First-principles data

| crystal | symmetry | method | result |
|---|---|---|---|
| As2Li8Se | No. 71 | HSE | calculated band gap 1.84 eV |
| Al2CuIr2PdTi2 | No. 115 | r²SCAN | interband ε2 (0.5 eV) 52; interband ε2 (0.75 eV) 23; interband ε2 (1 eV) 13; interband ε2 (1.25 eV) 15; interband ε2 (1.5 eV) 20; interband ε2 (2 eV) 19 |
| Ca2RuIrO6 | C2/m | r²SCAN shifted to the HSE06 gap | refractive index at long wavelengths 2.74; electronic permittivity 7.51; refractive index at 589 nm 3.00; birefringence at long wavelengths 0.791; birefringence at 589 nm 1.002; onset of direct absorption at 1 per μm 1.72 eV |
| Ir4La2ScSi3 | No. 115 | r²SCAN | states at the Fermi level per eV per atom of its element (La 5d) 0.59; states at the Fermi level per eV per atom of its element (La 4f) 0.081; states at the Fermi level per eV per atom of its element (Sc 3d) 0.54; states at the Fermi level per eV per atom of its element (Ir 5d) 0.30; states at the Fermi level per eV per atom of its element (Si 3p) 0.33 |